First-principles data

According to r2SCAN on HSE06 geometries, substitutional Ag on the Ge site (AgGe) in argutite (germanium(IV) oxide) (charge -1, spin 1, about D2h symmetry, nucleus: O with 3 Ge at 1.87 to 1.90 Å, 4.46 Å from the atom with the most spin, mean of 8 alike) (remark: in a test radical the isotropic part was over 25% off the all-electron value) has a Fermi contact hyperfine coupling a$_{iso}$ of ¹⁷O of -1.41 MHz and an A$_{dip}$(¹⁷O) (A∥ = A$_{iso}$ + 2A_dip) of -0.88 MHz.